DFT results

GeSiC₂ in R3m, no. 160, (112̄0) surface plane, 4.7 Å film, hydrogen-capped | HSE06@PBE | electron affinity χ: 1.81 eV